At the AM05 level, a (100) film of CuAgW (t ≈ 11 Å, outermost Ag atoms replaced with Au) shows an electronic DOS in a window of about ±0.2 eV centered on the Fermi energy of 0.615 states/eV per atom. At the DFT-PBEsol level, Si substituting for P in BaMg2P2 [I4/mmm] (1 in 18) (remark: doubtful) shows a substitution energy E_sub of 2.26 eV. At the DFT-PBEsol level, B2 GaCo shows an electronic DOS in a window of about ±0.4 eV centered on the Fermi energy of 0.619 states/eV per atom. According to SCAN0, Rh2As2TeSe [P2_1] has a RhAsTe–RhAsSe mixing energy (P213 endmembers as reference) of 25.70 meV per atom. According to DFT-PBEsol, a (101)-oriented Al3Zr5 surface [I4/mcm] (4.8 Å thick) has an electronic DOS in a window of about ±0.2 eV centered on the Fermi energy of 1.179 states/eV per atom. At the PET-OMat-S (machine-learned potential) level, a tellurium-for-phosphorus substitution (Te(P)) in Au2Ba4AsP [P2/m] (1 in every 4 substituted) shows a substitution energy E_sub of -1.41 eV. According to DFT-r2SCAN, a silicon-for-gallium substitution (Si(Ga)) in AlGa2Pt2 [P-3m1] (1 in every 18 substituted) has a substitution energy E_sub of 0.48 eV. At the r2SCAN+rVV10 level, Hf substituting for In (site 2 of 3) in In3Al5P6As2 [Pm] (1 in 6) (remark: doubtful: it includes the strain energy of another functional's geometry) shows a substitution energy E_sub of 0.45 eV.